We ran transition-state theory on optB88-vdW//r2SCAN+rVV10 on H2 adsorbed on a full inhibitor layer of CF3COOH (bound by CF3COOH + OH* → C2O2F3* + H2O; 3.4 per nm²) on amorphous SiO$_2$ surface with an OH density of 4.1 nm⁻² (A = 1.45 nm², P = 10 Pa) (remark: r2SCAN+rVV10 missed its lab check on layers' densities and losses; one patch of a glass that a learned potential made; the slab has a lower form) and found that its log10(equilibrium coverage) of the molecularly adsorbed species at 250 °C, as a fraction of sites and with reactions neglected is -6.7.
When the reaction O-H* + Ru(tmm)(CO)3 → O-Ru(CO)3(tmm·H)* (Ru(tmm)(CO)3 = tricarbonyl(trimethylenemethane)ruthenium) at a full inhibitor layer of ethanol (bound by EtOH + OH* → C2H5O* + H2O; 3.4 per nm²) on amorphous MoO$_3$ with 4.1 × 10¹⁴ OH/cm² (model of Mo native oxide) (slab cell with a surface area of 1.46 nm²) is calculated with HSE06-D3(BJ)//r2SCAN+rVV10 (remark: not checked against measurements; from a constrained structure, not a true saddle; one patch of a glass that a learned potential made), the E$_{TS}$ − E(separated reactants) is 0.17 eV, the reaction barrier from the adsorbed state is 0.93 eV and the inhibitor-induced shift in transition-state energy (inhibited minus uninhibited surface, each at its best site) is 0.18 eV.
When tetrakis(dimethylamido)zirconium adsorbed on a full inhibitor layer of butanethiol (bound by BuSH + OH* → C4H9S* + H2O; 3.0 per nm²) on hydroxylated monoclinic ZrO2(-111), with 4.5 bridging OH per nm² (1.33 nm² cell) is calculated with r2SCAN+rVV10, the shortest Zr–S distance between the molecule and an inhibitor (Zr in the molecule, S in the inhibitor) is 2.84 Å, the d(N_ads–Zr_surf), shortest is 2.45 Å, the z(Zr, precursor) − z(top heavy atom, undisturbed layer) is -1.8 Å and the q$_{Bader}$ of the adsorbed molecule is 0.03 e.
We ran transition-state theory on rev-vdW-DF2//r2SCAN+rVV10 on the reaction [C6H5N]H* + Si2Cl6 → [C6H5N]Si(SiCl3)Cl2* + HCl at a full inhibitor layer of aniline (bound by aniline → C6H6N* + ½ H2; 4.5 per nm²), less one molecule per cell, on clean (100) surface of TiN (A = 1.78 nm², P = 10 Pa) (remark: not checked against measurements; from a constrained structure, not a true saddle; with estimated vibrations) and found that its log10 of net reaction events per site per second at 250 °C, disregarding competing reactions is -12.1, its log10 of net reaction events per site per second at 400 °C, disregarding competing reactions is -9.7 and its log10 of net reaction events per site per second at 550 °C, disregarding competing reactions is -8.1.
When the reaction O-H* + Mo(PhEt)2 → O-Mo(PhEt)(PhEt·H)* (Mo(PhEt)2 = bis(ethylbenzene)molybdenum) on amorphous Si$_2$N$_2$O (1.7 NH$_2$/nm², 3.4 OH/nm², 3.4 NH/nm²) (slab cell with a surface area of 1.18 nm²) is calculated with rev-vdW-DF2//r2SCAN+rVV10 (remark: r2SCAN+rVV10 missed its lab check on barriers; a higher saddle may lie on the way; a lower path may exist; an unconfirmed saddle; its edge-sharing tetrahedra may be unusually reactive; one patch of a glass that a learned potential made; the slab has a lower form), the reaction barrier from the adsorbed state is 1.39 eV and the E$_{TS}$ − E(separated reactants) is 0.58 eV.
When H2 adsorbed on a-Ta$_2$O$_5$ (4.7 OH nm⁻²) bearing Ru(chd)(CO)$_2$* from Ru(chd)(CO)$_3$ → Ru(chd)(CO)$_2$* + CO (slab cell with a surface area of 1.27 nm²) is calculated with optB88-vdW//r2SCAN+rVV10 (remark: not checked against measurements; one patch of a glass that a learned potential made; the precursor's own reaction is doubtful; the slab has a lower form), the molecular E$_{ads}$, negative for exothermic adsorption is -0.11 eV.
We ran r2SCAN+rVV10 on the reaction Ru(tmm)(CO)3 → C7H5O3Ru* + H* (by C-H scission; Ru(tmm)(CO)3 = tricarbonyl(trimethylenemethane)ruthenium) at a full inhibitor layer of 3-hexyne (bound by hexyne → C6H9* + ½ H2; 3.0 per nm²), less one molecule per cell, on clean Pt(111) (slab cell with a surface area of 1.67 nm²) and found that its atoms-in-molecules (AIM) charge of the reacting C atom at the transition state is -0.23 e and its atoms-in-molecules (AIM) charge of the reacting H atom at the transition state is 0.04 e.
We ran optB88-vdW//r2SCAN+rVV10 on the reaction HfCp(NMe2)3 → Hf(C5H5)(NMe2)2* + NMe2* (HfCp(NMe2)3 = (cyclopentadienyl)tris(dimethylamido)hafnium) at a full inhibitor layer of butanethiol (bound by BuSH → C4H9S* + ½ H2; 6.1 per nm²), less one molecule per cell, on clean W(110) (slab cell with a surface area of 1.48 nm²) (remark: not checked against measurements; from a constrained structure, not a true saddle; the reference layer relaxed to a lower form) and found that its E$_{TS}$ − E(separated reactants) is 5.20 eV, its reaction barrier from the adsorbed state is 6.04 eV and its inhibitor-induced shift in transition-state energy (inhibited minus uninhibited surface, each at its best site) is 7.43 eV.